Simulation summary

Calculations on Hf3Ti2O10 in No. 166 with HSE yield a calculated minimum direct band gap of 3.501 eV. Calculations on SnSi4O9 in No. 5 (under an applied pressure of 6 GPa) with HSE (remark: doubtful) yield an average electron effective mass of 1.34 m₀. Calculations on CaMgGe in P-62m with PET-OMat-S (machine-learned potential) yield a formation enthalpy of -0.56 eV per atom. With HSE, we obtain for Ba2TaO4 in No. 139 an electronic density of states near the Fermi level (within about 0.2 eV) of 0.255 states/eV per atom. With CHGNet 0.3.0 (machine-learned potential), we obtain for Ruddlesden-Popper Ba4Zr3S10 in No. 139 (uniaxial strain ε = +1.5% along [110]) a strain energy Es of 0.886 meV atom⁻¹ and a longitudinal stress in uniaxial tension (+) or compression (−) of 0.643 GPa. With GGA-PBEsol, we obtain for Ba3ZrTi2O9 in Amm2 a V/N of 13.2 Å3/atom. With r²SCAN, we obtain for MgZn5S4Se2 in No. 156 (under an applied pressure of 3 GPa) a V/N of 20.3 Å3/atom. With SevenNet-l3i5 (machine-learned potential), we obtain for CdHg3Te4 in No. 160 a V/N of 36.8 Å3/atom. Calculations on Na2ThSb2 in P-3m1 with HSE yield a V/N of 31.5 Å3/atom. With SCAN+rVV10, we obtain for LaSn in No. 63 (+3% [100]/[010] shear strain) an electronic density of states near the Fermi level (within about 0.2 eV) of 0.743 states/eV per atom and an average Fermi velocity of 3.602 10⁵ m/s. With LDA, we obtain for 1T-MnTe2 in P-3m1 a Ku of 1.272 MJ/m³, an element-resolved orbital moment for the most magnetic element of 0.053 Bohr magnetons and a Poisson's ratio νH in the Hill approximation of 0.258. With GGA-PBEsol, we obtain for Y2Co6Al3B in No. 187 (uniaxial strain ε = -3% along [0001]) a calculated E_gap of 0.00 eV. Calculations on BiZnPTe in No. 166 (+0.5% equibiaxial strain in (0001)) with HSE06+D3 yield a calculated minimum direct band gap of 0.969 eV. Calculations on NiPS3 in C2/m with mBJ yield a net magnetic moment μ of 0.00 μB per atom. Calculations on V2Cu in No. 164 with PET-OMat-S (machine-learned potential) yield a formation enthalpy of 0.18 eV per atom. With LAK, we obtain for Zr3W3C5 in No. 8 a calculated E_gap of 0.00 eV. Calculations on Fe3Ge in No. 225 (uniaxial strain ε = +1.5% along [111]) with BEEF-vdW yield an element-resolved orbital moment for the most magnetic element of 0.034 Bohr magnetons. With GGA-PBEsol, we obtain for In5BP6 in C2/m (at 20 GPa) a longest In–X distance (X = first-shell neighbor) of 2.652 Å and a volume strain εV of -16.85 %. Calculations on V3Cr5 in No. 123 (+1% equibiaxial strain in (110)) with optB86b-vdW yield an electronic density of states near the Fermi level (within about 0.2 eV) of 0.626 states/eV per atom. With r²SCAN, we obtain for In3GaP2As2 in No. 35 a formation enthalpy of -0.38 eV per atom. With LDA, we obtain for WHfS4 in No. 187 a V/N of 18.7 Å3/atom. With HSE, we obtain for Zn3PbHg2S6 in P1 a B0 of 60 GPa. Calculations on InSH in No. 187 with GGA-PBEsol yield an elastic stiffness coefficient c44 of -8.82 GPa. With MS1, we obtain for CoPt3Al12 in No. 123 (-2.25% equibiaxial strain in (001)) an electronic density of states near the Fermi level (within about 0.4 eV) of 0.395 states/eV per atom and an avg. in-plane stress (+ = tension) of -6.770 GPa. Calculations on MoNi3Ge2Si2 in No. 38 with r²SCAN yield a formation enthalpy of -0.13 eV per atom. With GGA-PBEsol, we obtain for CsKInBi in R3m a formation enthalpy of -0.19 eV per atom. Calculations on B2Al2NP3 in No. 156 with AM05 yield an electronic density of states near the Fermi level (within about 0.2 eV) of 0.089 states/eV per atom. With PET-OMat-S (machine-learned potential), we obtain for KNaCdSnS4 in No. 82 (I-4-ordered, unlike-pair fraction 33%) a formation enthalpy of -0.73 eV per atom. With GGA-PBEsol, we obtain for In3N2P in Cmc21 a V/N of 18.2 Å3/atom. With GGA-PBEsol, we obtain for CaZn3O4 in No. 8 a formation enthalpy of -1.80 eV per atom. Calculations on Co2PdPt4 in No. 107 with EAM (force field) yield a shear modulus (VRH average) of 68.12 GPa, a polycrystalline Young's modulus (Hill) of 187.3 GPa, an elastic stiffness coefficient c11 of 365.4 GPa, an elastic stiffness coefficient c12 of 186.6 GPa, an elastic stiffness coefficient c13 of 220.8 GPa and an elastic stiffness coefficient c33 of 272.7 GPa. With HSE, we obtain for Pb5SnS3Te3 in P3m1 (-1.2% uniaxial strain along [0001]) a lattice constant a of 4.407 Å, a lattice constant c of 21.26 Å, a mass per unit volume of 7.588 g cm⁻³, a mean nearest-neighbour (NN) spacing of 3.077 Å, a min. Sn–1NN distance of 2.947 Å and a longest Sn–X distance (X = first-shell neighbor) of 3.153 Å.